Computed values

optB88-vdW gives TiTa3(110) surface in Fm-3m, No. 225 (7.0 Å thick film) (remark: doubtful) a N(E) within ~0.2 eV of EF of 1.675 states/eV per atom. r2SCAN predicts that NbTiGe4(110) surface in F222, No. 22 (6.5 Å thick film) has a N(E) within ~0.2 eV of EF of 0.482 states/eV per atom. PBE gives NiCo2Fe3(110) surface in P4/mmm, No. 123 (8.1 Å thick film) a N(E) within ~0.2 eV of EF of 0.714 states/eV per atom, a spin polarization near the Fermi level of -55.55 % and a maximum local spin moment of 2.954 Bohr magnetons. revPBE predicts that GaIn2Te2Se(11-20) surface in P3m1, No. 156 (6.3 Å thick film) has a N(E) within ~0.2 eV of EF of 0.168 states/eV per atom. vdW-DF-C09 gives Ni2CoSi6(100) surface in Immm, No. 71 (7.6 Å thick film) a N(E) within ~0.2 eV of EF of 0.279 states/eV per atom. PBE predicts that a two-dimensional structure of 1T-PtSe2 (5-layer slab) has a N(E) within ~0.2 eV of EF of 0.200 states/eV per atom. PBE gives the (100) surface of In3Ga2 in I4/mmm (3.4 Å film) (remark: doubtful) a N(E) within ~0.2 eV of EF of 0.742 states/eV per atom. LDA gives MoWSi4(100) surface in C2/m, No. 12 (11.7 Å thick film) a N(E) within ~0.2 eV of EF of 0.427 states/eV per atom. optB86b-vdW gives NiO in Fm-3m (remark: not the ground state; doubtful) a N(E) within ~0.2 eV of EF of 0.818 states/eV per atom, an average Fermi velocity of 3.385 10⁵ m/s and a maximum local spin moment of 1.153 Bohr magnetons. As measured, it has an ordered moment of 1.8 μB (for Ni, antiferromagnetic). revPBE gives TiHfSi2(100) surface in Pmn21, No. 31 (7.4 Å thick film) a N(E) within ~0.2 eV of EF of 0.584 states/eV per atom. r2SCAN predicts that Al9Nb2Ta(001) surface in Immm, No. 71 (5.7 Å thick film) has a N(E) within ~0.2 eV of EF of 0.576 states/eV per atom. PBEsol+D3(BJ) predicts that PbSiGe2 in R3m has a N(E) within ~0.2 eV of EF of 0.140 states/eV per atom. PBEsol gives NiFe3Si2(010) surface in Amm2, No. 38 (5.8 Å thick film) a N(E) within ~0.2 eV of EF of 0.713 states/eV per atom, a spin polarization near the Fermi level of -42.77 % and a maximum local spin moment of 2.091 Bohr magnetons. PBEsol predicts that PdRuGe2(100) surface in P21, No. 4 (14.5 Å thick film) has a N(E) within ~0.2 eV of EF of 0.306 states/eV per atom. PBEsol predicts that FeB-type TiSi(010) surface in Pnma, No. 62 (3.6 Å thick film) has a N(E) within ~0.2 eV of EF of 0.887 states/eV per atom. r2SCAN+D3(BJ) gives WZrGe2Si2(010) surface in Amm2, No. 38 (9.5 Å thick film) (remark: doubtful) a N(E) within ~0.2 eV of EF of 0.532 states/eV per atom.